1. VMgAsO<sub>2</sub>F<sub>8</sub> (space group No. 8): r2SCAN+D3(BJ) (remark: doubtful: two programs disagree under rVV10) average first-shell bond length around the As site 1.591 Å